First-principles data

* Ti4CN in P21/c, No. 14: r²SCAN 3d orbital population per Ti atom (occupied states) 2.8, occupied Ti 3d band center relative to the Fermi level -1.91 eV, 2p orbital population per C atom (occupied states) 3.4, occupied C 2p band center relative to the Fermi level -3.46 eV, 2p orbital population per N atom (occupied states) 4.2, occupied N 2p band center relative to the Fermi level -5.18 eV
* BaAg3In3 in Pmmn, No. 59: r²SCAN 5p orbital population per Ba atom (occupied states) 6.0, occupied Ba 5p band center relative to the Fermi level -13.83 eV, 4d orbital population per Ag atom (occupied states) 9.8, occupied Ag 4d band center relative to the Fermi level -5.06 eV, 5s orbital population per In atom (occupied states) 1.4, occupied In 5s band center relative to the Fermi level -5.32 eV
* IrBi4Br2 in C2/m: r2SCAN+rVV10 4p orbital population per Br atom (occupied states) 5.4, occupied Br 4p band center relative to the Fermi level -3.97 eV
* CaLaMg2Sn2 in P-3m1, No. 164: r²SCAN 5d orbital population per La atom (occupied states) 2.4, occupied La 5d band center relative to the Fermi level -1.95 eV, 4f orbital population per La atom (occupied states) 0.1, occupied La 4f band center relative to the Fermi level -1.58 eV, 5s orbital population per Sn atom (occupied states) 1.6, occupied Sn 5s band center relative to the Fermi level -7.80 eV
* V6O7F5 in P1, No. 1: r2SCAN+U 3d orbital population per V atom (occupied states) 3.0, DOS-weighted average of E − E_VBM over occupied V 3d states -2.78 eV, 2p orbital population per O atom (occupied states) 4.9, DOS-weighted average of E − E_VBM over occupied O 2p states -4.38 eV, 2p orbital population per F atom (occupied states) 5.6, DOS-weighted average of E − E_VBM over occupied F 2p states -6.71 eV
* TiCrIrGa in F-43m, No. 216: r²SCAN 4s orbital population per Ga atom (occupied states) 1.2, occupied Ga 4s band center relative to the Fermi level -8.16 eV, 4p orbital population per Ga atom (occupied states) 2.6, occupied Ga 4p band center relative to the Fermi level -4.23 eV
* Pa2N3F in C2/m, No. 12: r²SCAN 6d orbital population per Pa atom (occupied states) 1.8, DOS-weighted average of E − E_VBM over occupied Pa 6d states -3.46 eV, 5f orbital population per Pa atom (occupied states) 1.5, DOS-weighted average of E − E_VBM over occupied Pa 5f states -1.58 eV, 2p orbital population per N atom (occupied states) 3.7, DOS-weighted average of E − E_VBM over occupied N 2p states -1.96 eV
* CoMnP4O12 in C2/c: r2SCAN+U 3d orbital population per Co atom (occupied states) 7.2, DOS-weighted average of E − E_VBM over occupied Co 3d states -2.53 eV, 3d orbital population per Mn atom (occupied states) 5.1, DOS-weighted average of E − E_VBM over occupied Mn 3d states -1.58 eV, 3p orbital population per P atom (occupied states) 1.1, DOS-weighted average of E − E_VBM over occupied P 3p states -6.87 eV
* Hf2InB in P63/mmc, No. 194: r²SCAN 5d orbital population per Hf atom (occupied states) 2.8, occupied Hf 5d band center relative to the Fermi level -1.87 eV, 5s orbital population per In atom (occupied states) 1.2, occupied In 5s band center relative to the Fermi level -4.99 eV, 5p orbital population per In atom (occupied states) 2.2, occupied In 5p band center relative to the Fermi level -2.07 eV
* FeRh2Cu in Fm-3m, No. 225: r²SCAN 3d orbital population per Fe atom (occupied states) 6.4, occupied Fe 3d band center relative to the Fermi level -3.59 eV, 4d orbital population per Rh atom (occupied states) 8.4, occupied Rh 4d band center relative to the Fermi level -2.54 eV, 3d orbital population per Cu atom (occupied states) 9.7, occupied Cu 3d band center relative to the Fermi level -2.43 eV
* Rh2PdIn4 in I4/mmm, No. 139: r²SCAN 4d orbital population per Rh atom (occupied states) 8.5, occupied Rh 4d band center relative to the Fermi level -2.52 eV, 4d orbital population per Pd atom (occupied states) 9.4, occupied Pd 4d band center relative to the Fermi level -3.62 eV, 5s orbital population per In atom (occupied states) 1.0, occupied In 5s band center relative to the Fermi level -6.66 eV
* Ir3Ge4 in C2/m, No. 12: r²SCAN 5d orbital population per Ir atom (occupied states) 8.1, occupied Ir 5d band center relative to the Fermi level -3.07 eV, 4s orbital population per Ge atom (occupied states) 1.5, occupied Ge 4s band center relative to the Fermi level -8.82 eV, 4p orbital population per Ge atom (occupied states) 2.5, occupied Ge 4p band center relative to the Fermi level -3.72 eV
* Sr5Ga2Sn5 in C2/m, No. 12: r²SCAN 4s orbital population per Ga atom (occupied states) 1.2, occupied Ga 4s band center relative to the Fermi level -6.81 eV, 4p orbital population per Ga atom (occupied states) 2.5, occupied Ga 4p band center relative to the Fermi level -2.84 eV, 5s orbital population per Sn atom (occupied states) 1.6, occupied Sn 5s band center relative to the Fermi level -7.00 eV
* Na2Mn3Br8 in R-3m, No. 166: r2SCAN+U+rVV10 3d orbital population per Mn atom (occupied states) 5.2, DOS-weighted average of E − E_VBM over occupied Mn 3d states -3.21 eV, 4p orbital population per Br atom (occupied states) 5.6, DOS-weighted average of E − E_VBM over occupied Br 4p states -2.02 eV
* NbPd6In in P4/mmm, No. 123: r²SCAN 5p orbital population per In atom (occupied states) 1.9, occupied In 5p band center relative to the Fermi level -4.05 eV
* RbK2Zn2F7 in I4/mmm: r²SCAN 4p orbital population per Rb atom (occupied states) 6.0, DOS-weighted average of E − E_VBM over occupied Rb 4p states -7.73 eV, 3p orbital population per K atom (occupied states) 6.0, DOS-weighted average of E − E_VBM over occupied K 3p states -10.76 eV, 3d orbital population per Zn atom (occupied states) 10, DOS-weighted average of E − E_VBM over occupied Zn 3d states -3.23 eV
* K2NiZr2F12·6H2O in P21/c, No. 14: r2SCAN+U 2p orbital population per O atom (occupied states) 5.1, DOS-weighted average of E − E_VBM over occupied O 2p states -3.84 eV, 1s orbital population per H atom (occupied states) 0.3, DOS-weighted average of E − E_VBM over occupied H 1s states -6.85 eV, 2p orbital population per F atom (occupied states) 5.6, DOS-weighted average of E − E_VBM over occupied F 2p states -2.93 eV
* Mn2Pt5Sn in Pbam, No. 55: r²SCAN 5p orbital population per Sn atom (occupied states) 2.9, occupied Sn 5p band center relative to the Fermi level -4.89 eV
* Mn2Pd8Ga in Immm, No. 71: r²SCAN 4p orbital population per Ga atom (occupied states) 2.0, occupied Ga 4p band center relative to the Fermi level -3.90 eV
* LaPdPtSi in P4/nmm: r²SCAN 5d orbital population per La atom (occupied states) 2.1, occupied La 5d band center relative to the Fermi level -3.04 eV, 4f orbital population per La atom (occupied states) 0.2, occupied La 4f band center relative to the Fermi level -2.45 eV, 4d orbital population per Pd atom (occupied states) 9.2, occupied Pd 4d band center relative to the Fermi level -4.09 eV
* Pd14ZnAs in Amm2, No. 38: r²SCAN 4p orbital population per As atom (occupied states) 3.3, occupied As 4p band center relative to the Fermi level -5.10 eV
* Sr3Mg4Pd4 in Immm: r²SCAN 4d orbital population per Pd atom (occupied states) 9.7, occupied Pd 4d band center relative to the Fermi level -2.91 eV
* BaMg2Ga6 in Immm, No. 71: r²SCAN 5p orbital population per Ba atom (occupied states) 5.9, occupied Ba 5p band center relative to the Fermi level -13.82 eV, 4s orbital population per Ga atom (occupied states) 1.2, occupied Ga 4s band center relative to the Fermi level -6.59 eV, 4p orbital population per Ga atom (occupied states) 2.6, occupied Ga 4p band center relative to the Fermi level -2.93 eV
* Ni3Cu3In2 in Pmmm, No. 47: r²SCAN 5p orbital population per In atom (occupied states) 2.5, occupied In 5p band center relative to the Fermi level -4.16 eV
* Mn2Fe3Sn(PO4)6 in P1: r2SCAN+U 3d orbital population per Mn atom (occupied states) 5.0, occupied Mn 3d band center relative to the Fermi level -2.96 eV, 3d orbital population per Fe atom (occupied states) 5.6, occupied Fe 3d band center relative to the Fermi level -6.11 eV, 5s orbital population per Sn atom (occupied states) 0.6, occupied Sn 5s band center relative to the Fermi level -9.07 eV
* C14H13N3O4S in P-1, No. 2: r2SCAN+rVV10 2p orbital population per N atom (occupied states) 3.0, DOS-weighted average of E − E_VBM over occupied N 2p states -5.77 eV, 3p orbital population per S atom (occupied states) 1.5, DOS-weighted average of E − E_VBM over occupied S 3p states -7.35 eV
* Cs2NaCuF6 in Fm-3m, No. 225: r²SCAN 5p orbital population per Cs atom (occupied states) 5.9, DOS-weighted average of E − E_VBM over occupied Cs 5p states -4.22 eV, 3d orbital population per Cu atom (occupied states) 8.7, DOS-weighted average of E − E_VBM over occupied Cu 3d states -2.97 eV, 2p orbital population per F atom (occupied states) 5.7, DOS-weighted average of E − E_VBM over occupied F 2p states -1.38 eV
* Ca6Au3N in P21/c, No. 14: r²SCAN 5d orbital population per Au atom (occupied states) 9.9, occupied Au 5d band center relative to the Fermi level -4.71 eV, 2p orbital population per N atom (occupied states) 4.9, occupied N 2p band center relative to the Fermi level -2.47 eV
* Ag4CuF5 in I4/m: r²SCAN 4d orbital population per Ag atom (occupied states) 9.8, occupied Ag 4d band center relative to the Fermi level -2.77 eV, 3d orbital population per Cu atom (occupied states) 9.1, occupied Cu 3d band center relative to the Fermi level -2.50 eV, 2p orbital population per F atom (occupied states) 5.7, occupied F 2p band center relative to the Fermi level -4.45 eV
* C15H20N4 in C2/m, No. 12: r2SCAN+rVV10 2p orbital population per C atom (occupied states) 2.9, DOS-weighted average of E − E_VBM over occupied C 2p states -5.40 eV, 1s orbital population per H atom (occupied states) 0.7, DOS-weighted average of E − E_VBM over occupied H 1s states -5.84 eV, 2p orbital population per N atom (occupied states) 3.2, DOS-weighted average of E − E_VBM over occupied N 2p states -4.64 eV
* ScIrPtZn in Pmmm, No. 47: r²SCAN 3d orbital population per Zn atom (occupied states) 9.9, occupied Zn 3d band center relative to the Fermi level -7.48 eV
* YBiO3 in C2/c, No. 15: r²SCAN 2p orbital population per O atom (occupied states) 5.0, DOS-weighted average of E − E_VBM over occupied O 2p states -1.71 eV